When nonpolar layered hexagonal GaN in which the layers are held flat and scandium substitutes for 33.3% of all cations while occupying only alternate basal layers (stress-free, Ga32Sc16N48 cell) is calculated with r2SCAN meta-GGA (remark: the same calculation in HSE06 missed its lab check), the computed bandgap energy (counting any defect levels) is 1.2 eV.
We ran r2SCAN ΔSCF on r2SCAN+rVV10 geometries on a Cl atom (bonded to Si of the surface) of reacted AlCl3 (split into AlCl2F (with F from the slab, on F) and Cl (on Si)) on (2×1)-reconstructed Si(100) surface with each dimer atom capped by one F (coverage 0.85 per nm²) (remark: its lab check passed, but had no case like this; other products may be lower) and found that its Cl 2p3/2 XPS binding energy referred to the vacuum level of the surface before adsorption and calibrated to a single measured peak is 205.43 eV.
We ran HSE06 ΔSCF on r2SCAN+rVV10 geometries on a C atom (in C9H17HfN2; bonded to 3 H and N; one of 4 alike) of the adsorbed product of the step O-H* + HfCp(NMe2)3 → O-Hf(C5H5)(NMe2)2* + HNMe2 on hydroxylated monoclinic HfO2(-111), with 2.3 terminal OH and 2.3 bridging OH per nm² (coverage 0.76 per nm²) (remark: its lab check passed, but had no case like this; the product may have lower forms) and found that its C 1s XPS binding energy referred to the vacuum level of the surface before adsorption and calibrated to a single measured peak is 290.28 eV.
We ran r2SCAN molecular dynamics on one impact of a neutral 25 eV Cl atom on rearranged form of amorphous SiO2 with F (incident along the normal, on a line that passes 0.56 Å from F 1.4 Å below the top and 0.92 Å from Si 2.3 Å below the top, slab at 0 K, depths below the host's highest atom, negative above it) (remark: one trajectory, not a mean; a learned potential made the glass) and found that its kinetic energy of the impinging particle at a simulation time of 0.8 fs is 25.05 eV, its kinetic energy of the impinging particle at a simulation time of 6.2 fs is 25.03 eV, its kinetic energy of the impinging particle at a simulation time of 11.6 fs is 24.17 eV, its kinetic energy of the impinging particle at a simulation time of 17.3 fs is 17.36 eV, its kinetic energy of the impinging particle at a simulation time of 20.3 fs is 11.83 eV and its kinetic energy of the impinging particle at a simulation time of 26 fs is 6.15 eV.
We ran r2SCAN+rVV10 on the TiN/AlN/TiN stack in short circuit ((0001)-oriented wurtzite film, Ti-terminated (111) electrodes) (8 cation planes thick, rock-salt TiN strained to fit the film, abrupt single-domain model, planes counted from the interface that the polarization points away from) (remark: not checked against measurements) and found that its mean net Bader charge on the cations of cation layer 1 is 2.39 e, its mean net Bader charge on the cations of cation layer 2 is 2.40 e, its mean net Bader charge on the cations of cation layer 3 is 2.40 e, its mean net Bader charge on the cations of cation layer 4 is 2.40 e, its mean net Bader charge on the cations of cation layer 5 is 2.40 e and its mean net Bader charge on the cations of cation layer 6 is 2.40 e.
When single Sn atom on Se-deficient freestanding monolayer GaSe, one Se atom removed from the top surface is calculated with RPBE on r2SCAN+rVV10 geometries (remark: not checked against measurements; may not be converged; a trap on the path costs more to leave; from below, a trap on the path costs more to leave; assumes that the spin changes freely), the through-layer migration barrier for an atom landing on the upper face, relative to its landing site is 2.17 eV and the penetration barrier from below, relative to the landing site is 1.04 eV.
When an O atom (bonded to 2 Ga and 1 Zn; 2.30 Å from the defect) at an O vacancy holding one H (charge +1; as H on metal; the missing O was bonded to 2 Ga and 1 Zn; nearest metals Ga at 1.7 Å, Zn at 1.8 Å, Ga at 2.1 Å, Zn at 3.6 Å and In at 3.6 Å) in melt-quenched amorphous InGaZnO4 (quench rate 3 K/ps) is calculated with r2SCAN meta-GGA (remark: such values missed their lab check; a learned potential made the glass; includes a lasting rearrangement of the glass; the sign means little, as η is near 1), the ¹⁷O quadrupolar coupling constant C_Q is 6.14 MHz and the EFG asymmetry parameter η is 0.91.
When tricarbonyl(cycloheptatriene)molybdenum adsorbed on bare W(110) (1.13 nm² cell, gas at 10 Pa) is calculated with transition-state theory on r2SCAN+rVV10 (remark: the adsorbed molecule has a nearly broken bond), the log10(equilibrium coverage) of the molecularly adsorbed species at 250 °C, as a fraction of sites and with reactions neglected is 0.0.
When the reaction Mo(NtBu)2(NMe2)2 → Mo(NtBu)(NMe2)2* + NtBu* (Mo(NtBu)2(NMe2)2 = bis(tert-butylimido)bis(dimethylamido)molybdenum) at a full inhibitor layer of (dimethylamino)trimethylsilane (bound by SiMe3(NMe2) → SiC5H14N* + ½ H2; 2.0 per nm²) on clean Mo(110) (1.54 nm² cell, gas at 10 Pa) is calculated with transition-state theory on optB88-vdW//r2SCAN+rVV10 (remark: not checked against measurements; from a constrained structure, not a true saddle; its electronic state is in doubt; the inhibitors move aside, over an unknown barrier; with estimated vibrations), the decadic logarithm of the rate coefficient in s⁻¹ for reaction out of the adsorbed state at 250 °C is -31.4.
When the gas-phase dissociative electron attachment e⁻ + ZnCpMe → ZnCp⁻ + CH3 is calculated with ωB97M-V//ωB97X-D3(BJ) (remark: not checked against measurements), the thermochemical threshold at 0 K is 1.28 eV.
We ran HISS on a Si dangling bond (backed by two Si and one O) with added H near the interface of HfO2/SiO2 on Si(001) (model 2) (0.6 Å into the Si from interface 1, the upper (001) face of Si against SiO2) (remark: one site in one model; a lower structure may be missing; the same calculation in HSE06 missed its lab check) and found that its binding energy of H relative to a free H atom (positive if bound), charge state 0 before and after binding is 3.71 eV, its dissociation energy to release a free H atom with the Fermi level at the VBM of Si (positive if bound) is 3.35 eV, its energy required to remove H as a free atom with EF at the center of the Si bandgap is 3.71 eV and its dissociation energy to release a free H atom with the Fermi level at the CBM of Si (positive if bound) is 3.71 eV.
When a zinc interstitial (Zn_{i}) in α-aluminum(III) oxide (in the lowest form on its migration path) is calculated with DFT (PBEsol) (remark: a rival form or path lies close; not checked against measurements), the defect relaxation volume in charge state +2 at EF = E_VBM is 12.6 Å^3 and the Ω_rel for q = +2 with EF at the conduction-band minimum is 29.0 Å^3.
When B segregated to the coincidence interface between Ru(0001) and O-terminated alpha-quartz SiO2(0001) (most stable interstitial site, one solute atom per 0.82 nm², matched at 13:4 surface cells, rotated by 13.9°, SiO2 strained by -0.9% and -0.9%) is calculated with r2SCAN meta-GGA (remark: not checked against measurements; an idealized interface, with no sites tried inside the SiO2), the ΔE_seg from a bulk Ru interstitial site (negative = attractive) is -2.93 eV.
When the loss of one H atom from adsorbed CH3CH2CH2CH3 to the Ru(0001) surface, leaving CH3CH2CH2CH2* and H* is calculated with harmonic transition-state theory on rev-vdW-DF2 (remark: this method missed its lab check on barriers), the log10(kf/s⁻¹) at 200 °C is 7.0, the log10(kf/s⁻¹) at 300 °C is 7.9, the log10(kf/s⁻¹) at 400 °C is 8.6, the log10 of the reverse rate constant in s⁻¹ at 300 °C, per site at unit coverages is 5.6 and the log10 of the reactive uptake coefficient per gas-surface collision at T = 300 °C is -3.2.
When a Ga atom (bonded to 5 O; 3.92 Å from the defect) at interstitial H (charge -1; as a hydroxyl; nearest metals Ga at 2.4 Å, Ga at 2.5 Å, Ga at 2.5 Å, Ga at 2.6 Å and Ga at 2.9 Å) in Ga2O3 in the amorphous state is calculated with r2SCAN meta-GGA (remark: not checked against measurements; a learned potential made the glass; metals trap two of the electrons, and in HSE06 such forms are almost never as stable as charge +1; without the cell's charged background, about 0.2 eV higher per unit of positive charge; with the core hole its sign may differ), the initial-state contribution to the Ga 1s binding energy shift from the average over Ga atoms in the defect-free film is -0.02 eV and the Ga 1s binding energy shift in the initial-state approximation, relative to the same atom without the defect is 0.01 eV.
When an ordered monolayer of the thiol C8H18S (R-SH → RS* + ½ H2, R = octyl) on clean Au(111) (3.92 molecules per nm², 2 per cell) is calculated with r2SCAN+rVV10 on rev-vdW-DF2 geometries (remark: not checked against measurements; without the metal adatoms that real thiolates bind; without the herringbone reconstruction), the energy change per molecule on reaction of the gas with the uncoated surface (negative if energy is released) is -1.23 eV.
We ran LAK on r2SCAN geometries on an O atom (bonded to 4 In; 2.95 Å from the defect) at an O vacancy holding one H (charge -1; as H on metal; the missing O was bonded to 2 In and 2 Zn; nearest metals In at 1.7 Å, Zn at 1.9 Å, Zn at 2.0 Å, Zn at 2.6 Å and Zn at 3.3 Å) in amorphous In-Ga-Zn oxide (In:Ga:Zn = 1:1:2) (remark: such values missed their lab check; a learned potential made the glass; it may ionize in a larger cell; metals trap two of the electrons, and in HSE06 such forms are almost never as stable as charge +1; includes a lasting rearrangement of the glass; the sign means little, as η is near 1) and found that its ¹⁷O quadrupolar coupling constant C_Q is -1.52 MHz.
We ran PBE0-D3(BJ)/SMD//B3LYP-D4 on the aqueous cleavage of the Sn-O bond of Sn(OH)3-OSn(OH)2CH3 (a cluster model of a tin-oxo resist) by H3PO4 (3 further explicit waters, etchant at 1 mol/L, an alternative to the lowest path found, a path on which the metal first binds the new group) (remark: this method missed its lab check; rough, as a constrained structure stands in for a saddle; the metal has fewer neighbors than in many solids, so may react far more easily than its film; the metal may hold too few waters; ωB97M-V's barriers on metals are below measured ones; forms with a further bridge, which can be much lower, were left out) and found that its Gibbs free energy of activation ΔG‡ at 25 °C for the greatest climb from the reactants or any previously reached minimum is 45.6 kJ mol⁻¹.
When one Rh atom on free-standing monolayer 1H-MoS2 with one S vacancy in the upper face, at 6% biaxial tension is calculated with r2SCAN+rVV10 (remark: this method missed its lab check), the −ΔE_ads at the most stable site, relative to the free atom is 5.08 eV, the energy at the top of the pass-through barrier, relative to the atom far from the sheet is -3.76 eV, the energy at the most stable site relative to bulk Rh is 0.71 eV, the energy change on moving one Rh atom from the bulk to the transition state for crossing the sheet is 2.03 eV, the energy at the global minimum site vs. adatom on the pristine sheet is -1.69 eV and the ΔETS for passing through the sheet (ref. adatom on pristine sheet) is -0.37 eV.
We ran PBE0-D3(BJ)//ωB97X-D3(BJ) on the gas-phase dissociation Se(tBu)Cl → SeCl + tBu (remark: not checked against measurements) and found that its 0 K bond dissociation energy is 2.42 eV.
We ran r2SCAN meta-GGA on a carbon–carbon defect pair (C_{Si}–C_{Si}) in β-trisilicon tetranitride (charge +1, Cs symmetry, local vibrational mode: the 4th highest of 5, mainly a stretch of N-C, in a phonon gap) (remark: its lab check passed, but had no case like this; may lie within the host's longitudinal optical band) and found that its ¹²C→¹³C isotope shift of the harmonic frequency with both defect C atoms substituted is -8.7 cm^-1 and its Δω_harm (¹⁴N → ¹⁵N at an N site 1.54 Å from the defect C) is -7.6 cm^-1.
When an O atom (bonded to 1 Ga and 2 Zn; to 1 In, 1 Ga and 2 Zn without the defect; 1.51 Å from the defect) at interstitial H (charge -1; as a hydroxyl; nearest metals Zn at 2.5 Å, Ga at 2.6 Å, Zn at 2.6 Å, Zn at 2.6 Å and In at 2.7 Å) in amorphous oxide with a metal composition of In:Ga:Zn = 3:1:2 is calculated with HSE06 on r2SCAN geometries (remark: such values missed their lab check; a learned potential made the glass; it may ionize in a larger cell; metals trap two of the electrons, and in HSE06 such forms are almost never as stable as charge +1; includes a lasting rearrangement of the glass; the sign means little, as η is near 1), the ¹⁷O quadrupolar coupling constant C_Q is 3.24 MHz.
We ran transition-state theory with Eckart tunneling on r2SCAN-D4//ωB97X-D3(BJ) on the homogeneous gas reaction SnCl4 + CH3 → SnCl3 + CH3Cl (abstraction route) and found that its log10 rate constant (cm3 molecule-1 s-1, 100 °C, high-P limit) is -16.0, its log10 rate constant (cm3 molecule-1 s-1, 200 °C, high-P limit) is -15.2, its log10 rate constant (cm3 molecule-1 s-1, 300 °C, high-P limit) is -14.7 and its log10 rate constant (cm3 molecule-1 s-1, 400 °C, high-P limit) is -14.4.
We ran r2SCAN+rVV10 on enol-Hacac(ads) on pristine AlN(10-10) (coverage 1.08 per nm², intact) (remark: at best metastable, as a reacted form is lower in r2SCAN+rVV10) and found that its E_def,surf is 1.13 eV, its energy cost of distorting the adsorbate from its free geometry to its adsorbed geometry is 4.45 eV, its interaction energy between the deformed adsorbate and the deformed surface is -8.91 eV and its adsorption energy contribution from nonlocal vdW correlation is -0.51 eV.
When aqueous-phase Si–O bond cleavage by H2O, aided by H3PO4, in the SiO_xN_y model cluster Si(NH2)2(OH)-OSiH3 (3 further explicit waters, etchant at 1 mol/L, associative path) is calculated with ωB97M-V/C-PCM//B3LYP-D4 (remark: this method missed its lab check; in ωB97M-V/SMD it lies below a neighboring minimum, so is no barrier from that side), the ΔG_TS4 relative to the sum of the isolated reactants (H transfer, T = 25 °C) is -42.5 kJ mol⁻¹, the Gibbs energy of the seventh transition state relative to the separated reactants (H transfer, 25 °C) is -23.7 kJ/mol and the Gibbs energy of the eighth transition state relative to the separated reactants (H transfer, 25 °C) is -18.0 kJ/mol.
We ran PBE0-D3(BJ)//ωB97X-D3(BJ) on the gas-phase dissociative ionization e⁻ + Ge(vinyl)4 → Ge(vinyl)3 + C2H3⁺ + 2 e⁻ (remark: not checked against measurements) and found that its thermochemical threshold at 0 K is 12.19 eV.
We ran ωB97X-D3(BJ) on gaseous MgCp(SH)⁺ (doublet, cation of: (cyclopentadienyl)(sulfanyl)magnesium) and found that its shortest Mg–C bond length (central atom to ligand) is 2.429 Å, its longest Mg–C distance from the central atom to a ligand is 2.461 Å, its Mg–S distance is 2.233 Å and its ∠(Cp_cent–Mg–S) is 175 degrees.